Computed values

Calculations on MgGeAs2 (space group I-42d) with Hartree-Fock yield a volume of 25.5 Å³/atom.
With r2SCAN meta-GGA, we obtain for Ca3BSbO3 (space group P63/mmc) a static dielectric constant of 12.5.
Calculations on CaMg3La2 (space group P4/mmm) with r2SCAN meta-GGA yield a volume of 31.6 Å³/atom.
Calculations on Hf3TiN3 (space group R3m) with HSE06 hybrid DFT yield a DOS within ~0.2 eV of EF of 0.525 states/eV per atom.
Calculations on TaCo3S4 (space group P-43m) with DFT (PBEsol) (remark: not the ground state; doubtful: the run may have ended in a false, metastable or unconverged electronic or spin state) yield an elastic stiffness c44 of 13.76 GPa and a maximum site-projected spin moment of 1.663 μB.
Calculations on PbHg2ZnSe4 (space group Pm) with r2SCAN meta-GGA (remark: doubtful) yield a harmonic mean of the directional hole effective masses of 0.932 mₑ.
With r2SCAN+rVV10, we obtain for MoAs (space group P-6m2) a volume of 16.1 Å³/atom.
With BLYP, we obtain for TaIrSi (space group F-43m) (remark: doubtful) a harmonic mean of the directional hole effective masses of 0.722 mₑ.
Calculations on Ba2SnMnO6 (space group Fm-3m) with r2SCAN meta-GGA (remark: not the ground state) yield a volumetric mass density of 6.991 g/cm^3, an avg. NN distance rNN of 2.132 Å, a lattice parameter along the a axis of 8.027 Å and a ⟨d⟩ from the Sn site to its 6 NNs of 2.075 Å.
Calculations on Ag2Pt5Cu (space group I4/mmm) with PET-OMAD-S (machine-learned potential) (remark: without LO-TO splitting) yield an ω_max(Γ) of 219 cm⁻¹.
Calculations on Rn (space group P63/mmc) (pressure: 3 GPa) with PET-MAD-S 1.6+D3(BJ) (machine-learned potential) (remark: without LO-TO splitting) yield an ω_max(Γ) of 73 cm⁻¹.
Calculations on CsRb2Au3Sb2 (space group R-3m) with DFT (PBEsol) yield a harmonic mean of the directional hole effective masses of 0.421 mₑ, a Hill-averaged shear modulus GH of 9.43 GPa, a modulus of elasticity (Hill average) of 24.42 GPa, an elastic stiffness c11 of 29.82 GPa and an elastic stiffness c12 of 11.28 GPa.